Calculated properties

NiAs-type BaO (P63/mmc), Rb substituting for Ba, 1 in 18 | SevenNet-l3i5 (machine-learned potential) | substitutional energy 2.78 eV
UCo2Ge2 (Cmmm, orthorhombic), point defect Si_Ge (site 1 of 2), 1 in 12 | PBEsol | substitutional energy -0.68 eV
Ta4Nb2C3 (P3m1, trigonal), point defect P_C (site 1 of 3), 1 in 12 | MACE-MPA-0 (machine-learned potential) | substitutional energy 1.56 eV
Sr2Pt4Ga3As (C222), Co substituting for Pt (site 1 of 3), 1 in 12 | r2SCAN | substitutional energy 1.73 eV
Ta2CoAl3 (R-3m), Hf substituting for Ta, 1 in 8 | PBEsol | substitutional energy -0.13 eV
1T-TiSe2 (P-3m1), Co substituting for Ti, 1 in 9 | SevenNet-l3i5 (machine-learned potential) (remark: doubtful: it includes the strain energy of another functional's geometry) | substitutional energy 2.91 eV
A15-type V3Ge, point defect Sn_Ge, 1 in 8 | MACE-MPA-0 (machine-learned potential) | substitutional energy 1.19 eV
MAX-phase Ti2GaN, point defect Nb_Ga, 1 in 8 | MACE-MPA-0 (machine-learned potential) | substitutional energy 1.14 eV
CaBiO2I (I4mm), In substituting for Ca, 1 in 5 | PET-OMat-S (machine-learned potential) | substitutional energy 4.18 eV
CoGa2 (P21/m, monoclinic), point defect Cd_Ga (11-fold site), 1 in 24 | r²SCAN+SOC (remark: doubtful: it includes the strain energy of another functional's geometry) | substitutional energy 0.90 eV
Hf3Ge2 (P4/mbm, tetragonal), point defect Ni_Hf (4-fold site), 1 in 18 | BEEF-vdW (remark: doubtful: it includes the strain energy of another functional's geometry) | substitutional energy 1.40 eV
BaCaMgAu2 (I-4m2), Ag substituting for Mg, 1 in 5 | PBEsol | substitutional energy 0.03 eV
Pd2AuCu3 (P4/mmm), Pt substituting for Pd, 1 in 8 | r2SCAN | substitutional energy -0.06 eV
Pt9CuSn2 (P4/mmm, tetragonal), point defect Au_Pt (site 4 of 4), 1 in 18 | HSE06 | substitutional energy 0.36 eV
Hg3Zn4Te7 (P1), Ga substituting for Zn (site 2 of 4), 1 in 8 | HSE06 (remark: doubtful: it includes the strain energy of another functional's geometry) | substitutional energy 1.22 eV
Hf5CuSb3 (P63/mcm), Bi substituting for Sb, 1 in 12 | BEEF-vdW (remark: doubtful: it includes the strain energy of another functional's geometry) | substitutional energy 1.06 eV
SrCa2WN4 (Pmn21, orthorhombic), point defect Ba_Sr, 1 in 4 | r²SCAN+D3(BJ) (remark: doubtful: it includes the strain energy of another functional's geometry) | substitutional energy 0.30 eV
PtAlO4 (I41md, tetragonal), point defect S_O (next to 2 Al and 1 Pt), 1 in 16 | HSE06 | substitutional energy 2.62 eV
HfPt2S3Se3 (P3m1), Sb substituting for Se (site 2 of 3), 1 in 12 | LDA (remark: doubtful: it includes the strain energy of another functional's geometry) | substitutional energy 2.00 eV
NbPd9Ag2 (P4/mmm, tetragonal), point defect Li_Ag, 1 in 4 | LDA (remark: doubtful: it includes the strain energy of another functional's geometry) | substitutional energy -0.89 eV
tetragonal Pt3Al (P4/mbm, tetragonal), point defect Zr_Al, 1 in 8 | mBEEF (remark: doubtful: it includes the strain energy of another functional's geometry) | substitutional energy -1.58 eV
diplatinum silicide (P31m, trigonal), point defect Co_Pt (4-fold site), 1 in 18 | optB88-vdW (remark: doubtful: it includes the strain energy of another functional's geometry) | substitutional energy 0.28 eV
Pt3Ni4Ge4 (P3m1), Pd substituting for Pt (14-fold site), 1 in 9 | PET-OMat-S (machine-learned potential) | substitutional energy -0.10 eV
TaIr (Pmma), Cd substituting for Ir (site 2 of 2), 1 in 12 | SCAN+rVV10 (remark: doubtful: it includes the strain energy of another functional's geometry) | substitutional energy 2.57 eV
Hf2ZrNbS8 (P3m1), Br substituting for S (site 1 of 8), 1 in 32 | PBEsol (remark: doubtful: it includes the strain energy of another functional's geometry) | substitutional energy 0.13 eV
Zr3IrRhAuZn3 (P3), Li substituting for Zn, 1 in 9 | r2SCAN | substitutional energy 0.49 eV
HfNbN2 (P-6m2, hexagonal), point defect Ta_Nb (site 1 of 2), 1 in 12 | PET-OMat-S (machine-learned potential) | substitutional energy -0.11 eV
NiIn6 (P4/mmm, tetragonal), point defect Cd_In (site 3 of 3), 1 in 24 | PET-OMAD-S (machine-learned potential) (remark: doubtful: the cells may differ in a second way, such as a distortion that only some of them made, so their differences needn't come from the stated change) | substitutional energy 0.04 eV
Sn3GeS3Se5 (P3m1), Nb substituting for Sn (site 2 of 3), 1 in 12 | r2SCAN (remark: doubtful: it includes the strain energy of another functional's geometry) | substitutional energy -1.49 eV
ordered YSc1.5In1.5N4 (C2/m, monoclinic), point defect P_N (site 3 of 5), 1 in 16 | MACE-MPA-0 (machine-learned potential) | substitutional energy 1.87 eV
6R-tantalum disulfide, point defect Lu_Ta (site 1 of 2), 1 in 8 | r²SCAN+D3(BJ) | substitutional energy -1.57 eV
Pb4CdSe2Te3 (Cm, monoclinic), point defect P_Se (next to 3 Cd and 3 Pb), 1 in 6 | r2SCAN | substitutional energy 1.97 eV